DFT results

Within DFT-HSE06, tetragonal CuIn3Sb2Te2 [P-4m2, #115] is found to have a theoretical minimum direct energy gap of 0.49 eV.